Computed values

With r2SCAN+U, we obtain for FeSi$_2$O$_6$ (space group C2, #5) a ΔE$_f$ of -2.35 eV atom⁻¹.
Calculations on AgAuCF$_6$ (space group P1, #1) with r2SCAN+rVV10 yield a D$_{calc}$ of 5.39 g/cm³, an energy above the convex hull of competing phases of 120 meV per atom and an energy of cohesion of 3.70 eV atom⁻¹.
Calculations on Ca$_2$Fe$_3$O$_7$ (space group P2$_1$, #4) with hybrid DFT (HSE06) yield a theoretical energy band gap of 1.83 eV.
With r2SCAN+U, we obtain for infinite-layer SrFeO2 (space group P4/mmm) a modulus of rigidity of 68 GPa and an E of 170 GPa.
With DFT (r2SCAN), we obtain for CrWN$_2$ (space group R$\bar{3}$m, #166) a largest atomic magnetic moment of 1.34 μ_B, a saturation magnetic polarisation J$_s$ of 0.08 T, an absolute value of the spin polarization at E$_F$ of 8 % and an energetic preference for ferromagnetism over the lowest-lying alternative ordering of -18 meV per magnetic atom.
Calculations on Mo$_2$Sb$_3$P$_2$ (space group P4/mmm, #123) with r2SCAN+rVV10 yield a V/N of 20.0 Å^3/atom.
Calculations on CrSn (space group R3) (double counting: fixed, bands: r2scan, kelvin: 600) with r2SCAN+DMFT at 600 K with a fixed double counting yield a magnetic-ion PDOS normalized to the total DOS at the poorer DMFT gap edge (0 when the gap is absent or determined by a wide band) of 0.00 %.
Calculations on LuZrFe$_8$B$_2$ (space group P6/mmm, #191) with DFT (r2SCAN) yield a bulk elastic modulus of 160 GPa.
Calculations on ZnZrN$_2$(001) surface (space group I4$_1$/amd, #141) with DFT (r2SCAN) yield an ionization potential of 3.49 eV.
With r2SCAN+rVV10, we obtain for SiO2 (space group C2/m) a magnetization M of 0.00 Bohr magnetons per atom.
Calculations on In7Si (space group R-3m) with DFT (PBEsol) yield a magnetization M of 0.00 Bohr magnetons per atom.
With r2SCAN+U+rVV10, we obtain for CoSnF7 (space group Imma) a V/N of 14.4 Å^3/atom.
Calculations on WRe$_3$C$_4$ (space group P$\bar{6}$m2, #187) with DFT (r2SCAN) yield a ΔE$_f$ of 0.13 eV atom⁻¹.
With r2SCAN+rVV10, we obtain for AgGeSiTe4 (space group C2/c) a V/N of 31.8 Å^3/atom.
Calculations on Ni$_2$Pd$_{16}$B$_3$(11$\bar{3}$) surface (space group C2/m, #12) with DFT (r2SCAN) yield an E$_{surf}$ of 1.68 J/m2.
Calculations on InTi$_2$RuO$_5$ (space group C2/m, #12) with r2SCAN+U yield a magnetization M of 0.00 Bohr magnetons per atom.
With DFT (r2SCAN), we obtain for CoGaAl (space group Cmmm, #65) a ΔE$_f$ of -0.29 eV atom⁻¹.
Calculations on Sr$_2$FeRuO$_6$ (space group C2/m, #12) with hybrid DFT (HSE06) yield a theoretical direct band gap of 2.37 eV.
Calculations on VSb$_3$S$_6$ (space group C2/m, #12) with r2SCAN+rVV10 yield a D$_{calc}$ of 4.39 g/cm³, an energy above the convex hull of competing phases of 28 meV per atom and an energy of cohesion of 3.71 eV atom⁻¹.
With DFT (r2SCAN), we obtain for LaNb$_3$Ga$_2$B$_4$ (space group Pmmm, #47) a magnetization M of 0.00 Bohr magnetons per atom.
With DFT (r2SCAN), we obtain for Sr$_2$CrMn$_2$As$_2$O$_2$ (space group I4/mmm, #139) a D$_{calc}$ of 5.43 g/cm³, an energy above the convex hull of competing phases of -32 meV per atom and an energy of cohesion of 4.46 eV atom⁻¹.
Calculations on CrFe$_3$As$_3$ (space group P6$_3$/mmc, #194) with r2SCAN+rVV10 yield a largest atomic magnetic moment of 3.20 μ_B, a saturation magnetic polarisation J$_s$ of 1.18 T, an absolute value of the spin polarization at E$_F$ of 3 % and an energetic preference for ferromagnetism over the lowest-lying alternative ordering of 14 meV per magnetic atom.
With DFT (r2SCAN), we obtain for Th$_2$NiC (space group Cmcm, #63) a D$_{calc}$ of 11.02 g/cm³, an energy above the convex hull of competing phases of -17 meV per atom, an energy of cohesion of 6.46 eV atom⁻¹ and a DOS(E$_F$) of 0.68 per eV per atom.
Calculations on RuNb3O10 (space group I4/mmm) with hybrid DFT (HSE06) yield a theoretical energy band gap of 1.24 eV.